{"formula": "the reaction Ru(C2H5)Cp(CO)2* → Ru(cyclo[CCHCHCHCH])(C2H5)(CO)2* + H* on Ru(0001) precovered with 10.1 H per nm²", "case": "1.59 nm² cell", "xc": "rev-vdW-DF2", "remark": "this method missed its lab check on clean surfaces' barriers; the search may have missed a lower arrangement of the layer", "activation energy (Ea) relative to the adsorbed reactant state [eV]": 0.41, "apparent activation energy relative to the gas-phase reactant [eV]": -2.05, "coverage-induced shift of the transition-state energy from its clean-surface value, both relative to the gas phase [eV]": 0.57}
{"formula": "AlH2(N(CH3)2)(ads) → AlH(N(CH3)2)(ads) + H(ads) on Mo(110)", "xc": "rev-vdW-DF2", "remark": "this method missed its lab check", "activation energy (Ea) relative to the adsorbed reactant state [eV]": 0.02, "apparent activation energy relative to the gas-phase reactant [eV]": -3.16}